Calculated properties

formula & symmetry & system & theory & remark & calculated band gap [eV] \\
\hline
Zn$_{3}$Mg$_{2}$Se$_{4}$Te & #44 & pressurized to 2 GPa & HSE06 & - & 2.37 \\
Al$_{2}$In$_{3}$P$_{2}$As$_{3}$ & #160 & - & HSE06 & - & 1.24 \\
HfH$_{2}$S$_{2}$ & #12 & - & TASK & - & 2.22 \\
In$_{2}$GeBr$_{2}$I$_{2}$ & #12 & at the lattice parameters of In$_{2}$SnBr$_{2}$I$_{2}$ & DD-RSH-CAM & - & 1.96 \\
Cd$_{3}$PBrI$_{2}$ & #6 & - & DSH & - & 2.86 \\
AgMgNaF$_{6}$ & #149 & at the lattice parameters of NaMgCuF$_{6}$ & SCAN & doubtful: the cells may be in different spin or electronic states, so their differences needn't come from the stated change & 0.00 \\
Zr$_{2}$Hf$_{2}$CN$_{3}$ & #156 & - & r2SCAN & - & 0.00 \\
CuCo$_{2}$Nb$_{3}$ & #164 & - & PBEsol+SOC & - & 0.00 \\
MgGeS$_{2}$ & #186 & - & HSE06 & - & 2.03 \\
ScAlO$_{3}$ & #11 & - & GW (G0W0 from r2SCAN) & - & 7.03 \\
Pb$_{2}$O$_{3}$ & #14 & under uniaxial strain of +2% in the [100] direction & DD-RSH-CAM & - & 2.36 \\
Ga$_{2}$CuPt$_{4}$Y & #123 & - & HISS+SOC & - & 0.00 \\
Ga$_{2}$AlInTeSe$_{3}$ & #8 & +1.6% biaxial strain parallel to (100), zero out-of-plane strain & B1WC & - & 1.22 \\
Cu$_{2}$SrMg & #194 & - & MS-B86bl & - & 0.00 \\
hexagonal WN & #187 & biaxially strained by +1% in the (10$\bar{1}$0) plane & PBEsol & - & 0.00 \\
Na$_{2}$HOCl & #11 & - & B1WC & - & 5.44 \\
SnZnAg$_{2}$S$_{4}$ & #121 & - & optB86b-vdW & - & 0.18 \\
Ga$_{2}$In$_{3}$MgO$_{8}$ & #44 & - & HISS & - & 0.00 \\
NaBO2 & Cmc21 & +1.5% uniaxial strain along [010] & HSE06 & - & 5.96 \\
CsLuO2 & P63/mmc & - & HSE06 & - & 4.01 \\
Ba4Se3Te & I4/mmm & +0.5% uniaxial strain along [110] & PBE0 & - & 3.31 \\
Ba$_{2}$NaO$_{6}$I & #225 & - & DD-RSH-CAM & - & 6.68 \\
Ba2InBiO6 & R-3 & - & HSE06 & - & 1.49 \\
GaAlNAs & Pmn21 & - & vdW-DF-cx & - & 0.00 \\